Computed values

## orthorhombic antipolar HfO2 (space group No. 61, Pbca) containing cerium on 6.25% of its cation sites, clamped to the polar phase's (001) plane at -1% biaxial strain, in its own lowest orientation, one quasi-random Hf30Ce2O64 cell
r²SCAN+rVV10 results
effective coordination number of Ce: 6.8
mean bond length of Ce: 2.254 Å
effective coordination number of Hf: 6.8
mean bond length of Hf: 2.131 Å
effective coordination number of O: 3.4
mean bond length of O: 2.134 Å

## antipolar orthorhombic (Pbca) Hf0.5Zr0.5O2 with Ce on 6.25% of the cation sites, clamped to the polar phase's (111) plane at -3% biaxial strain, in its own lowest orientation, one quasi-random Hf15Zr15Ce2O64 cell
r²SCAN+rVV10 results
effective coordination number of Ce: 6.7
mean bond length of Ce: 2.236 Å
effective coordination number of Hf: 6.8
mean bond length of Hf: 2.116 Å
effective coordination number of Zr: 6.8
mean bond length of Zr: 2.128 Å

## orthorhombic antipolar HfO2 (space group No. 61, Pbca) containing cerium on 25% of its cation sites, stress-free, one quasi-random Hf24Ce8O64 cell
r²SCAN+rVV10 results
effective coordination number of Ce: 6.8
mean bond length of Ce: 2.273 Å
effective coordination number of Hf: 6.8
mean bond length of Hf: 2.143 Å
effective coordination number of O: 3.4
mean bond length of O: 2.166 Å

## tetragonal (P42/nmc) ZrO2 with Ce on 6.25% of the cation sites, stress-free, one quasi-random Zr30Ce2O64 cell
r²SCAN+rVV10 results
effective coordination number of Ce: 7.6
mean bond length of Ce: 2.293 Å
effective coordination number of Zr: 6.7
mean bond length of Zr: 2.159 Å
effective coordination number of O: 3.4
mean bond length of O: 2.166 Å

## P42/nmc tetragonal HfO2 containing 12.5% cerium on the metal sites, clamped to the polar phase's (001) plane at +2% biaxial strain, in its own lowest orientation, one quasi-random Hf28Ce4O64 cell
r²SCAN+rVV10 results
remark: the tetragonal cell is distorted, and is tetragonal only on average
effective coordination number of Ce: 6.5
mean bond length of Ce: 2.254 Å
effective coordination number of Hf: 6.5
mean bond length of Hf: 2.124 Å
effective coordination number of O: 3.3
mean bond length of O: 2.138 Å

## P42/nmc tetragonal ZrO2 containing 12.5% cerium on the metal sites, clamped to the polar phase's (111) plane at +2% biaxial strain, in its own lowest orientation, one quasi-random Zr28Ce4O64 cell
r²SCAN+rVV10 results
remark: the tetragonal cell is distorted, and is tetragonal only on average
effective coordination number of Ce: 7.3
mean bond length of Ce: 2.303 Å
effective coordination number of Zr: 6.3
mean bond length of Zr: 2.147 Å
effective coordination number of O: 3.2
mean bond length of O: 2.163 Å

## polar orthorhombic (Pca21) ZrO2 with Ce on 6.25% of the cation sites, with the dopants filling adjacent cation planes in turn, normal to the polar phase's c axis, stress-free, Zr30Ce2O64 cell
r²SCAN+rVV10 results
effective coordination number of Ce: 6.7
mean bond length of Ce: 2.262 Å
effective coordination number of Zr: 6.7
mean bond length of Zr: 2.149 Å
effective coordination number of O: 3.4
mean bond length of O: 2.153 Å

## m-phase Hf0.5Zr0.5O2 (P21/c) with a cerium content of 3.12% of all cations, stress-free, one quasi-random Zr16Hf15CeO64 cell
r²SCAN+rVV10 results
effective coordination number of Ce: 6.7
mean bond length of Ce: 2.247 Å
effective coordination number of Hf: 6.7
mean bond length of Hf: 2.130 Å
effective coordination number of Zr: 6.7
mean bond length of Zr: 2.142 Å

## orthorhombic antipolar ZrO2 (space group No. 61, Pbca) containing cerium on 18.8% of its cation sites, stress-free, one quasi-random Zr26Ce6O64 cell
r²SCAN+rVV10 results
effective coordination number of Ce: 6.8
mean bond length of Ce: 2.274 Å
effective coordination number of Zr: 6.8
mean bond length of Zr: 2.156 Å
effective coordination number of O: 3.4
mean bond length of O: 2.171 Å

## monoclinic (P21/c) Hf0.5Zr0.5O2 with Al on 12.5% of the cation sites, Ce on 6.25% of the cation sites and compensating vacancies on 3.12% of the O sites, stress-free, one quasi-random Hf13Zr13Al4Ce2O62 cell
r²SCAN+rVV10 results
effective coordination number of Ce: 6.3
mean bond length of Ce: 2.270 Å
effective coordination number of O: 3.2
mean bond length of O: 2.092 Å

## P42/nmc tetragonal Hf0.5Zr0.5O2 containing 12.5% cerium on the metal sites, stress-free, one quasi-random Hf14Zr14Ce4O64 cell
r²SCAN+rVV10 results
effective coordination number of Ce: 7.5
mean bond length of Ce: 2.294 Å
effective coordination number of Hf: 6.5
mean bond length of Hf: 2.142 Å
effective coordination number of Zr: 6.8
mean bond length of Zr: 2.165 Å

## P42/nmc tetragonal ZrO2 containing 37.5% cerium on the metal sites, stress-free, one quasi-random Zr20Ce12O64 cell
r²SCAN+rVV10 results
effective coordination number of Ce: 7.6
mean bond length of Ce: 2.310 Å
effective coordination number of Zr: 6.8
mean bond length of Zr: 2.174 Å
effective coordination number of O: 3.5
mean bond length of O: 2.221 Å

## Hf0.5Zr0.5O2:Ce (Pca2₁, Ce on 6.25% of cation sites), stress-free, one quasi-random Hf15Zr15Ce2O64 cell
r²SCAN+rVV10 results
effective coordination number of Ce: 6.7
mean bond length of Ce: 2.263 Å
effective coordination number of Hf: 6.8
mean bond length of Hf: 2.136 Å
effective coordination number of Zr: 6.7
mean bond length of Zr: 2.147 Å

## P42/nmc tetragonal ZrO2 containing 12.5% cerium on the metal sites, stress-free, one quasi-random Zr28Ce4O64 cell
r²SCAN+rVV10 results
effective coordination number of Ce: 7.5
mean bond length of Ce: 2.295 Å
effective coordination number of Zr: 6.7
mean bond length of Zr: 2.162 Å
effective coordination number of O: 3.4
mean bond length of O: 2.177 Å

## orthorhombic antipolar Hf0.25Zr0.75O2 (space group No. 61, Pbca) containing cerium on 6.25% of its cation sites, stress-free, one quasi-random Zr23Hf7Ce2O64 cell
r²SCAN+rVV10 results
effective coordination number of Ce: 6.8
mean bond length of Ce: 2.264 Å
effective coordination number of Zr: 6.8
mean bond length of Zr: 2.151 Å
effective coordination number of Hf: 6.9
mean bond length of Hf: 2.139 Å

## monoclinic (P21/c) Hf0.5Zr0.5O2 with Y on 6.25% and Ce on 3.12% of cation sites and compensating vacancies on 1.56% of O sites, stress-free, one quasi-random Zr15Hf14Y2CeO63 cell
r²SCAN+rVV10 results
effective coordination number of Ce: 6.3
mean bond length of Ce: 2.255 Å
effective coordination number of O: 3.4
mean bond length of O: 2.141 Å

## tetragonal (P42/nmc) HfO2 with Ce on 12.5% of the cation sites, stress-free, one quasi-random Hf28Ce4O64 cell
r²SCAN+rVV10 results
remark: the tetragonal cell is distorted, and is tetragonal only on average
effective coordination number of Ce: 7.6
mean bond length of Ce: 2.311 Å
effective coordination number of Hf: 6.7
mean bond length of Hf: 2.135 Å
effective coordination number of O: 3.4
mean bond length of O: 2.152 Å

## m-phase Hf0.5Zr0.5O2 (P21/c) with a cerium content of 12.5% of all cations, clamped to the polar phase's (001) plane at 0% biaxial strain, in its own lowest orientation, one quasi-random Hf14Zr14Ce4O64 cell
r²SCAN+rVV10 results
effective coordination number of Ce: 6.7
mean bond length of Ce: 2.252 Å
effective coordination number of Hf: 6.7
mean bond length of Hf: 2.132 Å
effective coordination number of Zr: 6.7
mean bond length of Zr: 2.144 Å

## P42/nmc tetragonal Hf0.25Zr0.75O2 containing 3.12% cerium on the metal sites, stress-free, one quasi-random Zr24Hf7CeO64 cell
r²SCAN+rVV10 results
effective coordination number of Ce: 7.6
mean bond length of Ce: 2.290 Å
effective coordination number of Zr: 6.7
mean bond length of Zr: 2.156 Å
effective coordination number of Hf: 6.6
mean bond length of Hf: 2.142 Å